Calculated properties

Calculations on Cu6Zn2Al (C2/m) with DFT-r2SCAN yield an average volume per atom of 12 Å^3/atom.

With DFT-r2SCAN, we obtain for GeNdRh (Pnma, no. 62) a shear modulus of elasticity of 37.7 GPa, a Young's modulus E of 101 GPa, a Poisson's coefficient ν of 0.34, a crystal density of 8.91 g/cm^3, an inverse volume compressibility of 98.6 GPa and a universal anisotropy of 3.4.

Calculations on GaRh<sub>2</sub>Ti (Fm-3m, no. 225) with DFT-r2SCAN yield an ε<sub>2</sub> at 3 eV excluding the intraband (Drude) term of 27 and an ε<sub>2</sub> at 5 eV excluding the intraband (Drude) term of 10.

With DFT-r2SCAN, we obtain for IrKO<sub>3</sub> (Pn-3, no. 201) a PDOS(E<sub>F</sub>) of iridium 5d orbitals per eV per atom of Ir of 0.74 and a PDOS(E<sub>F</sub>) of oxygen 2p orbitals per eV per atom of O of 0.23.

With DFT-r2SCAN, we obtain for MnNi<sub>2</sub>Ta (P4/mmm, no. 123) an unscreened plasma energy of the conduction electrons of 4.31 eV, a lowest plasmon energy of 16.54 eV, a solar absorptance of an opaque sample of 41 %, a T<sub>lum</sub> (film thickness 10 nm) of 13 %, a hyperbolic bandwidth of 0.00 eV and a mean imaginary dielectric constant ε₂ due to interband transitions at wavelengths of 800 to 2500 nm of 31.

With r2SCAN + spin-orbit coupling, we obtain for Cl<sub>2</sub>La<sub>2</sub>Si (P-3m1, no. 164) a spin splitting of the valence band of 0.00 meV, a valence-band spin-splitting coefficient α of 0.00 eV Å, a conduction band spin-splitting energy of 0.00 meV and a spin-splitting coefficient α<sub>CB</sub> of 0.00 eV Å.

With r2SCAN+rVV10, we obtain for Cl<sub>8</sub>CuRbSb<sub>2</sub> (P-1, no. 2) a Cu quadrupolar coupling constant C<sub>Q</sub> (absolute value) of 46.4 MHz, a highest nuclear quadrupole resonance frequency of copper of 23.6 MHz, an EFG V<sub>zz</sub> (Sb) of -20.4 ×10²¹ V/m², a (V<sub>xx</sub> − V<sub>yy</sub>)/V<sub>zz</sub> at the Sb site of 0.38, a Sb quadrupolar coupling constant C<sub>Q</sub> (absolute value) of 268 MHz and a highest nuclear quadrupole resonance frequency of antimony of 78.3 MHz.

Calculations on HfPt<sub>9</sub>Zr<sub>2</sub> (P4/mmm, no. 123) with DFT-r2SCAN yield a PDOS(E<sub>F</sub>) of hafnium 5d orbitals per eV per atom of Hf of 0.080, a PDOS(E<sub>F</sub>) of zirconium 4d orbitals per eV per atom of Zr of 0.13 and a PDOS(E<sub>F</sub>) of platinum 5d orbitals per eV per atom of Pt of 0.024.